## Rb3InP2 in Ibam, No. 72
PBEsol results
formation energy from the elements: -0.36 eV atom⁻¹

## Ta3Ru4Cu in Pmmm, No. 47, +4.5% [001] uniaxial strain, lateral dimensions fixed
MACE-MPA-0 (machine-learned potential) results
frequency of the lowest Γ-point optical mode (negative values denote imaginary frequencies): 68.72 cm⁻¹

## VGaF6 in R-3, No. 148
SevenNet-l3i5 (machine-learned potential) results
mean atomic volume: 13.0 Å³ per atom

## KGaGeSeS3 in P1, No. 1
HSE06 results
theoretical lowest direct band-gap energy E_dir: 3.463 eV